When CuInSn (space group Fmm2) is calculated with DFT (LDA), the density of states N(E) averaged over approximately EF ± 0.4 eV is 0.360 states/eV per atom.

When AgBaNaS4Sn (space group I-4) is calculated with WC, the mh* (harmonic average over directions) is 1.060 mₑ.

We ran DFT (r2SCAN) on BiCl6MgRb (space group P312) (at 3 GPa) and found that its mean atomic volume is 28 Å³ per atom.

When Al3As7Ga3In (space group R3m) (-2.25% biaxial strain in the (0001) plane, other dimensions held) is calculated with DFT (r2SCAN), the effective mass of electrons is 0.09 mₑ.